Simulation summary

We ran PBEsol on Rb₂GeSe₃ (C2/m) and found that its me* is 0.94 m₀. When CsPt₂Se₃ (R3̄m) is calculated with LDA, the calculated minimum direct band gap is 0.918 eV.